Computed values

rev-vdW-DF2 predicts that BaPdRhGe2 (barium palladium rhodium germanide) in I-4m2, No. 119 has a D(E) averaged from about 0.4 eV below to about 0.4 eV above E_F of 0.625 states/eV per atom.

DFT-PBEsol predicts that Ca2Pt4Ga3Al in P-4m2 has a D(E) averaged from about 0.4 eV below to about 0.4 eV above E_F of 0.406 states/eV per atom.

rMGGAC predicts that HfZrCSb in P63mc, No. 186 has a D(E) averaged from about 0.4 eV below to about 0.4 eV above E_F of 0.438 states/eV per atom.

MS-PBEl gives platinum-site zirconium in A15 Nb3Pt in Pm-3n, No. 223 (1 out of 8) a D(E) averaged from about 0.4 eV below to about 0.4 eV above E_F of 0.996 states/eV per atom.

r2SCAN+D3(BJ) predicts that Li substituting for Zn in Sr2MgZn in P4/mmm (25% Li) has a D(E) averaged from about 0.4 eV below to about 0.4 eV above E_F of 0.786 states/eV per atom.

HISS gives iron-site ruthenium in NbFeB4 (niobium iron boride) in P6/mmm, No. 191 (1 out of 4) a D(E) averaged from about 0.4 eV below to about 0.4 eV above E_F of 0.202 states/eV per atom.

DFT-r2SCAN gives a neutral Ti vacancy (12-fold site) in Ti5Te4 in I4/m (27-atom cell) a D(E) averaged from about 0.4 eV below to about 0.4 eV above E_F of 0.838 states/eV per atom.

SOGGA gives germanium-site indium (site 2 of 3) in SnGe3Si10 in R3m, No. 160 (1 out of 9) a D(E) averaged from about 0.4 eV below to about 0.4 eV above E_F of 0.095 states/eV per atom.

MS0 predicts that PdAu3In3Sn3 in P3m1 (remark: doubtful) has a D(E) averaged from about 0.4 eV below to about 0.4 eV above E_F of 0.309 states/eV per atom.

DFT-PBEsol gives neutral interstitial helium in Ta2NbMoB4 (tantalum niobium molybdenum boride) in Amm2, No. 38 (24-site supercell) a D(E) averaged from about 0.4 eV below to about 0.4 eV above E_F of 0.347 states/eV per atom.

HSE12s predicts that sulfur-site arsenic (next to 3 W) in W3VS6Se2 in Imm2, No. 44 (1 out of 12) has a D(E) averaged from about 0.4 eV below to about 0.4 eV above E_F of 0.317 states/eV per atom.

DFT-HSE06 gives silicon-site aluminum in AuAg2SiSe4 in I-42m, No. 121 (1 out of 4) a D(E) averaged from about 0.4 eV below to about 0.4 eV above E_F of 0.440 states/eV per atom.

SOGGA11 gives germanium-site aluminum in Ta2Ge (tantalum germanide) in Pnma, No. 62 (1 out of 8) a D(E) averaged from about 0.4 eV below to about 0.4 eV above E_F of 0.348 states/eV per atom.

DFT-HSE06 predicts that neutral tungsten on the platinum site (next to 9 Pt and 3 W) in WPt5 intermetallic in R32, No. 155 (24-site supercell) has a D(E) averaged from about 0.4 eV below to about 0.4 eV above E_F of 0.626 states/eV per atom.

DFT-r2SCAN gives neutral palladium on the platinum site in Fe4PtPd3 intermetallic in Pmma, No. 51 (32-site supercell) a D(E) averaged from about 0.4 eV below to about 0.4 eV above E_F of 0.650 states/eV per atom, a near-E_F spin polarization of -61.31 %, a M_tot per cell of 54.98 Bohr magnetons and a max. atomic spin moment m_s of 3.198 Bohr magnetons.

DFT-HSE06 predicts that BaHf4S8 (barium hafnium sulfide) in R-3m, No. 166 has a D(E) averaged from about 0.4 eV below to about 0.4 eV above E_F of 0.289 states/eV per atom.

rVV10 gives tantalum-site zirconium in 2H-tantalum disulfide (1 out of 8) (remark: doubtful: the cells may differ in a second way, such as a distortion that only some of them made, so their differences needn't come from the stated change) a D(E) averaged from about 0.4 eV below to about 0.4 eV above E_F of 0.622 states/eV per atom.

DFT-PBEsol predicts that Ti2W5C3N4 in P3m1, No. 156 has a D(E) averaged from about 0.4 eV below to about 0.4 eV above E_F of 0.374 states/eV per atom.

DFT-PBEsol gives MgPt2Ga2 intermetallic in Pmmn, No. 59 a D(E) averaged from about 0.4 eV below to about 0.4 eV above E_F of 0.335 states/eV per atom.

DFT-PBEsol gives a neutral carbon vacancy in Zr3C2S in P63/mmc, No. 194 (48-site supercell) a D(E) averaged from about 0.4 eV below to about 0.4 eV above E_F of 0.273 states/eV per atom.

DFT-r2SCAN predicts that a neutral scandium vacancy (next to 6 N) in Sc3SnCN in P-3m1, No. 164 (36-site supercell) (remark: doubtful) has a D(E) averaged from about 0.4 eV below to about 0.4 eV above E_F of 0.325 states/eV per atom.

HISS predicts that tellurium-site sulfur (site 5 of 5) in HfTi4Te10 (hafnium titanium telluride) in P-3m1, No. 164 (1 out of 30) has a D(E) averaged from about 0.4 eV below to about 0.4 eV above E_F of 0.252 states/eV per atom.

DFT-r2SCAN predicts that a neutral palladium vacancy in MnPt4PdAs (manganese platinum palladium arsenide) in P4/mmm, No. 123 (28-site supercell) has a D(E) averaged from about 0.4 eV below to about 0.4 eV above E_F of 0.364 states/eV per atom, a near-E_F spin polarization of 21.79 %, a M_tot per cell of 18.52 Bohr magnetons and a max. atomic spin moment m_s of 4.277 Bohr magnetons.

vdW-DF-cx predicts that iridium-site gold in ZrIr2Cu intermetallic in P4/mmm, No. 123 (Au doping level: 25%) has a D(E) averaged from about 0.4 eV below to about 0.4 eV above E_F of 0.297 states/eV per atom.